HSE06 ΔSCF on r²SCAN+rVV10 geometries predicts that a Cl atom (bonded to Si; one of 3 alike) of intact adsorbed Si2Cl6 on hydroxylated m-ZrO₂(-111) slab with 4.5 bridge-bonded OH per nm² of surface (surface coverage 0.75 nm⁻²) (remark: not checked against measurements; partly dissociated, with a bond stretched by over 18%; a bond of the surface opens) has a Cl 2p3/2 XPS chemical shift referenced to the Cl atom bonded to Si in the free Si₂Cl₆ molecule of -2.37 eV.
HSE06 ΔSCF on r²SCAN+rVV10 geometries predicts that a Cl atom (bonded to Mo; Cl-Mo 2.56 Å) of intact adsorbed MoO2Cl2 on GaN(10-10) with one NH₂ adsorbed at each top-layer Ga site and one H at each top-layer N site (surface coverage 1.01 nm⁻²) (remark: not checked against measurements) has a Cl 2p3/2 XPS chemical shift referenced to the Cl atom bonded to Mo in the free MoO₂Cl₂ molecule of -4.48 eV.
HSE06 ΔSCF on r²SCAN+rVV10 geometries gives a Cl atom (in Cl2MoO2; bonded to Mo; one of 2 alike) of reacted MoO2Cl2 (split into Cl2MoO (on O) and O (on Si)) on Si(111), with one OH on each top Si atom (coverage 0.87 per nm²) (remark: not checked against measurements; an idealized termination; other products may be lower) a Cl 2p3/2 XPS chemical shift referenced to the Cl atom bonded to Mo in the free MoO₂Cl₂ molecule of -4.46 eV.
HSE06 ΔSCF on r²SCAN+rVV10 geometries predicts that a Cl atom (bonded to 2 Ga of the surface) of reacted MoO2Cl2 (split into ClMoO2 (on Ga and O) and Cl (on Ga)) on bare β-Ga2O3(010) (coverage 0.73 per nm²) (remark: not checked against measurements; the surface is metastable, as it has a lower form; other products may be lower) has a Cl 2p3/2 XPS chemical shift referenced to the Cl atom bonded to Mo in the free MoO₂Cl₂ molecule of -1.26 eV.
PBEsol ΔSCF on r²SCAN+rVV10 geometries predicts that a Cl atom (bonded to Cl, and to Si of the surface) of intact adsorbed Cl2 on pristine β-Si₃N₄(0001) (surface coverage 0.67 nm⁻²) (remark: not checked against measurements; the surface is metastable, as it has a lower form; at best metastable, as a reacted form is lower; less sure, as electrons probably drifted into a level that the hole pulls down) has a Cl 2p3/2 core-level shift with respect to Cl bound to another Cl in gaseous Cl₂ of -1.36 eV.
PBEsol ΔSCF on r²SCAN+rVV10 geometries predicts that a Cl atom (bonded to 3 Co of the surface; one of 2 alike) of the adsorbed product of the step SiH2Cl* → SiH2* + Cl* (earlier: SiH2Cl2 dissociates at its bond to Cl) on bare Co(0001) (coverage 1.19 per nm²) (remark: not checked against measurements; the product may have lower forms) has a Cl 2p3/2 binding energy shift relative to Cl bonded to Si in gas-phase SiH₂Cl₂ (work function of the adsorbate-free surface added) of -2.68 eV.
PBEsol ΔSCF on r²SCAN+rVV10 geometries gives a Cl atom (in CH3Cl2Si; bonded to Si; one of 2 alike) of reacted SiMeCl3 (split into CH3Cl2Si (on O) and Cl (on Hf)) on amorphous HfO₂ with a surface OH density of 6.7 nm⁻² (surface coverage 0.84 nm⁻²) (remark: not checked against measurements; one small patch, and a learned potential made the glass; other products may be lower) a core-level Cl 2p3/2 binding-energy shift (relative to Cl bonded to Si in gaseous SiMeCl3) of -1.46 eV.
PBEsol ΔSCF on r²SCAN+rVV10 geometries gives a Cl atom (bonded to Ge, and to Cu of the surface; one of 2 alike) of intact adsorbed GeCl2 on adsorbate-free Cu(111) (surface coverage 1.14 nm⁻²) (remark: not checked against measurements; at best metastable, as a reacted form is lower) a Cl 2p3/2 binding energy shift relative to Cl bonded to Ge in gas-phase GeCl₂ (work function of the adsorbate-free surface added) of -2.33 eV.
PBEsol ΔSCF on r²SCAN+rVV10 geometries predicts that a Cl atom (bonded to Al of the surface; one of 2 alike) of reacted WOCl4 (split into Cl2OW (on Al and O) and 2 × Cl (on Al)) on clean α-Al₂O₃(0001) surface (surface coverage 0.73 nm⁻²) (remark: not checked against measurements; other products may be lower) has a Cl 2p3/2 XPS chemical shift referenced to the Cl atom bonded to W in the free WOCl₄ molecule of -2.98 eV.
RPBE ΔSCF on r²SCAN+rVV10 geometries predicts that a Cl atom (bonded to 3 W of the surface) of the adsorbed product of the step SiCl4 → SiCl3* + Cl* on adsorbate-free W(110) (surface coverage 0.88 nm⁻²) (remark: not checked against measurements; the product may have lower forms) has a Cl 2p3/2 binding energy shift relative to Cl bonded to Si in gas-phase SiCl₄ (work function of the adsorbate-free surface added) of -2.34 eV.
r²SCAN ΔSCF on r²SCAN+rVV10 geometries predicts that a Cl atom (in C2H6ClSi; bonded to Si, and to Ti of the surface) of reacted SiMe2Cl2 (split into C2H6ClSi (on Si and Ti) and Cl (on Ti)) on TiSi₂(001) (Strukturbericht C54, clean surface) (surface coverage 0.64 nm⁻²) (remark: not checked against measurements; the thin slab distorts; the surface is metastable, as it has a lower form; other products may be lower) has a core-level Cl 2p3/2 binding-energy shift (relative to Cl bonded to Si in gaseous SiMe2Cl2, after adding the adsorbate-free surface's work function) of -1.98 eV, an initial-state part of the Cl 2p3/2 shift (relative to Cl bonded to Si in gaseous SiMe2Cl2, after adding the adsorbate-free surface's work function) of 0.59 eV and a final-state (screening) part of the Cl 2p3/2 shift (relative to Cl bonded to Si in gaseous SiMe2Cl2, after adding the adsorbate-free surface's work function) of -2.57 eV.
PBEsol ΔSCF on r²SCAN+rVV10 geometries gives a Cl atom (in Cl3Si; bonded to Si, and to Ru of the surface; one of 2 alike) of the adsorbed product of the step SiCl4 → SiCl3* + Cl* on adsorbate-free Ru(0001) (surface coverage 0.99 nm⁻²) (remark: not checked against measurements; the product may have lower forms) a Cl 2p3/2 binding energy shift relative to Cl bonded to Si in gas-phase SiCl₄ (work function of the adsorbate-free surface added) of -2.35 eV.
HSE06 ΔSCF on r²SCAN+rVV10 geometries gives a Cl atom (bonded to Hf; Cl-Hf 2.35 Å) of intact adsorbed HfCl4 on bare diamond(100), with symmetric dimers (2×1) (surface coverage 0.99 nm⁻²) (remark: not checked against measurements; a lower magnetic state wasn't used) a Cl 2p3/2 XPS chemical shift referenced to the Cl atom bonded to Hf in the free HfCl₄ molecule of -1.96 eV.
HSE06 ΔSCF on r²SCAN+rVV10 geometries predicts that a Cl atom (bonded to Mo; accepting an H bond from O; one of 4 alike) of intact adsorbed MoOCl4 on hydroxylated anatase TiO2(001), with 4.7 terminal OH per nm² (coverage 0.78 per nm²) (remark: not checked against measurements; the real surface's full reconstruction is left out) has a Cl 2p3/2 XPS chemical shift referenced to the Cl atom bonded to Mo in the free MoOCl₄ molecule of -1.38 eV.
RPBE ΔSCF on r²SCAN+rVV10 geometries gives a Cl atom (in Cl3OW; bonded to W, and to 2 Mo of the surface) of reacted WOCl4 (split into Cl3OW (on Mo) and Cl (on Mo)) on adsorbate-free Mo(110) (surface coverage 0.89 nm⁻²) (remark: not checked against measurements; other products may be lower) a Cl 2p3/2 binding energy shift relative to Cl bonded to W in gas-phase WOCl₄ (work function of the adsorbate-free surface added) of -1.68 eV.
RPBE ΔSCF on r²SCAN+rVV10 geometries predicts that a Cl atom (bonded to W, and to Ir of the surface; Cl-W 2.55 Å, Cl-surface Ir 2.40 Å; one of 2 alike) of intact adsorbed WOCl4 on adsorbate-free Ir(111) (surface coverage 0.98 nm⁻²) (remark: not checked against measurements; partly dissociated, with a bond stretched by over 18%; at best metastable, as a reacted form is lower) has a Cl 2p3/2 binding energy shift relative to Cl bonded to W in gas-phase WOCl₄ (work function of the adsorbate-free surface added) of -2.27 eV.